First-principles data

Compound  System  Functional  Remark  Removal energy (at the easiest site found, with any ligands taken from the surface) [eV]
4H-SiC(000-1) surface with every top C atom bearing one H, once 3.1 HCl/nm² have been adsorbed  removal of one surface atom as SiCl3(g), lateral cell area of 0.98 nm²  rev-vdW-DF2//r2SCAN+rVV10  not checked against measurements; a rebuilt layer, which a real surface needn't reach; an upper bound; on the hexagonally stacked one of this polytype's two terraces  3.55
palladium (111) surface, bare before adsorption, with 5.1 × 10¹⁴ F atoms/cm² adsorbed  removal of one surface atom as Pd(g), lateral cell area of 0.79 nm²  RPBE//r2SCAN+rVV10  not checked against measurements; an upper bound; its electronic state is in doubt; r2SCAN+rVV10's magnetism here may be an artefact  3.21
initially bare ZrN(100), after replacing 1.2 N per nm² by 3 Cl each  removal of one surface atom as ZrCl(g), 0.84 nm² cell  RPBE//r2SCAN+rVV10  not checked against measurements; an upper bound  7.13
tetragonal SrTiO3(001) with TiO2 termination, initially bare, after uptake of 14.9 HCl/nm²  removal of one surface atom as SrCl2(g), lateral cell area of 1.21 nm²  r2SCAN+rVV10  not checked against measurements; a rebuilt layer, which a real surface needn't reach; an upper bound  4.61
Ge(111):Cl (one Cl atop each top-layer Ge atom) at an added Cl coverage of 6.4 per nm²  removal of one surface atom as GeCl3(g), lateral cell area of 1.25 nm²  RPBE//r2SCAN+rVV10  not checked against measurements; a rebuilt layer, which a real surface needn't reach; an upper bound  1.23
iridium (100) surface, bare before adsorption, with 3.4 × 10¹⁴ I atoms/cm² adsorbed  removal of one surface atom as IrI3(g), lateral cell area of 1.18 nm²  r2SCAN+rVV10  not checked against measurements; an upper bound  10.43
hexagonal La2O3(0001), originally bare, with an adsorbed HBr density of 7.5 nm⁻²  removal of one surface atom as H2O(g), lateral cell area of 1.20 nm²  RPBE//r2SCAN+rVV10  not checked against measurements; a rebuilt layer, which a real surface needn't reach; an upper bound  1.29
initially unpassivated silicon (111), 2×2 adatom model with rest atoms, after adsorbing 5.2 chlorine atoms per nm²  removal of one surface atom as SiCl4(g), lateral cell area of 1.53 nm²  r2SCAN+rVV10  not checked against measurements; a rebuilt layer, which a real surface needn't reach; an upper bound  5.20
O/InP(110) with 4.1 O atoms nm⁻² adsorbed on the originally clean surface  removal of one surface atom as InO(g), lateral cell area of 1.47 nm²  RPBE//r2SCAN+rVV10  not checked against measurements; a rebuilt layer, which a real surface needn't reach; an upper bound  4.66
tungsten (110) surface, bare before adsorption, with 7.1 × 10¹⁴ Br atoms/cm² adsorbed  removal of one surface atom as WBr5(g), lateral cell area of 0.85 nm²  RPBE//r2SCAN+rVV10  not checked against measurements; an upper bound  7.91
H/GaAs(110) with 17.7 H atoms nm⁻² adsorbed on the originally clean surface  removal of one surface atom as GaH3(g), lateral cell area of 1.35 nm²  rev-vdW-DF2//r2SCAN+rVV10  not checked against measurements; a rebuilt layer, which a real surface needn't reach; an upper bound  2.32
H/NbN(100) with 7.7 H atoms nm⁻² adsorbed on the originally clean surface  removal of one surface atom as NbH(g), lateral cell area of 0.78 nm²  RPBE//r2SCAN+rVV10  not checked against measurements; a rebuilt layer, which a real surface needn't reach; an upper bound  7.42
monolayer MoS2 + 8.6 Cl/nm² adsorbed  removal of one surface atom as SCl(g), lateral cell area of 1.40 nm²  rev-vdW-DF2//r2SCAN+rVV10  not checked against measurements; a rebuilt layer, which a real surface needn't reach; an upper bound  3.42
initially bare CoSi2(111), ending in a Si-Co-Si trilayer, after adsorbing 8.2 I per nm²  removal of one surface atom as Co(g), 1.10 nm² cell  rev-vdW-DF2//r2SCAN+rVV10  not checked against measurements; an upper bound  6.77
restructured pre-fluorinated monoclinic HfO2(-111) carrying F, following adsorption of 1.5 HF molecules per nm²  removal of one surface atom as HfF4(g), lateral cell area of 1.31 nm²  r2SCAN+rVV10  not checked against measurements; a rebuilt layer, which a real surface needn't reach; an upper bound  2.76
O/Si0.5Ge0.5(100)-p(2×2) (buckled dimers) at 6.5 O nm⁻², from the clean surface  removal of one surface atom as Si(g), lateral cell area of 1.23 nm²  rev-vdW-DF2//r2SCAN+rVV10  not checked against measurements; a rebuilt layer, which a real surface needn't reach; an upper bound; one random arrangement of the alloy  5.76
fluorinated TiO2(anatase)(101), 5.2 terminal / 5.2 bridging F per nm², with 5.2 O per nm² replaced by 2 F each  removal of one surface atom as TiF4(g), lateral cell area of 1.16 nm²  HSE06//r2SCAN+rVV10  not checked against measurements; a rebuilt layer, which a real surface needn't reach; an upper bound  2.88
α-quartz SiO2(0001) with 9.7 F per nm², after replacing 2.8 O per nm² by 2 F each  removal of one surface atom as SiF4(g), lateral cell area of 1.44 nm²  r2SCAN+rVV10  not checked against measurements; an upper bound  1.88
initially clean α-MoO3(010) surface after adsorption of 5.4 HF molecules per nm²  removal of one surface atom as H2O(g), lateral cell area of 1.29 nm²  HSE06//r2SCAN+rVV10  not checked against measurements; a rebuilt layer, which a real surface needn't reach; an upper bound; the slab may be too thin  0.73
H adsorbed on clean cubic TaN(100), coverage 1.3 nm⁻²  removal of one surface atom as TaH(g), lateral cell area of 0.77 nm²  RPBE//r2SCAN+rVV10  not checked against measurements; an upper bound; the starting surface has a lower form  7.76
initially clean monoclinic WO3(001) with 5.5 HCl per nm² adsorbed  removal of one surface atom as H2O(g), lateral cell area of 1.08 nm²  r2SCAN+rVV10  not checked against measurements; an upper bound  0.93
GaN(0001) with 0.75 ML F (relative to top-layer Ga) and 5.7 HF nm⁻² adsorbed  removal of one surface atom as NH3(g), lateral cell area of 1.05 nm²  r2SCAN+rVV10  not checked against measurements; a rebuilt layer, which a real surface needn't reach; an upper bound; the polar slab has an unscreened field  1.10
initially bare Co(0001), after adsorbing 4.8 Cl per nm²  removal of one surface atom as CoCl2(g), 0.63 nm² cell  rev-vdW-DF2//r2SCAN+rVV10  not checked against measurements; an upper bound  5.80
gold (100) surface, bare before adsorption, with 5.9 × 10¹⁴ I atoms/cm² adsorbed  removal of one surface atom as Au(g), lateral cell area of 1.34 nm²  rev-vdW-DF2//r2SCAN+rVV10  not checked against measurements; an upper bound  3.63
bromine-modified β-Si3N4(10-10), obtained from the clean surface by replacing 2.3 N/nm² with 3 Br apiece  removal of one surface atom as SiBr4(g), lateral cell area of 1.32 nm²  HSE06//r2SCAN+rVV10  not checked against measurements; a rebuilt layer, which a real surface needn't reach; an upper bound  5.83